Simulation summary

Ta_{Hf}–Zr_{Hf} in ferroelectric orthorhombic HfO2 (charge 0, spin 1/2, about C1 symmetry, nucleus: Ta with 7 O at 2.02 to 2.26 Å, part of the defect and with the most spin) was studied in HSE06 (remark: transition-metal guests' couplings missed their lab check; much of the isotropic part may be the PAW potential's error; the PAW potential made test molecules' isotropic parts too large; the electron may be partly the host's own; the orbital term is left out, and may be large; the isotropic part lacks core polarization; in a test radical the isotropic part was over 25% off the all-electron value), where its tantalum-181 hyperfine A-tensor principal value closest to zero equals -353 MHz, its A(¹⁸¹Ta) principal component (intermediate in magnitude) equals -444 MHz and its largest-magnitude principal value of A(¹⁸¹Ta) equals -624 MHz.